Calculated properties

| crystal | system | theory | remark | result |
|---|---|---|---|---|
| α-cristobalite SiO2(101) with 4.9 F per nm² | reaction Si* + F* + SiCl4(g) → SiCl* + SiFCl3(g) at a top Si atom (originally bonded to 3 O and 1 F), 1.63 nm² cell | ωB97M-V//r2SCAN+rVV10 | not checked against measurements | energy change on ligand uptake -0.02 eV |
| polar orthorhombic ZrO2 (space group Pca2_1) with 3.12% of the cations replaced by La and 3.12% by Ta | stress-free, one quasi-random Zr30LaTaO64 cell | r2SCAN meta-GGA | not checked against measurements | lattice parameter a 5.300 Å; cell parameter b 5.089 Å; cell length c 5.114 Å |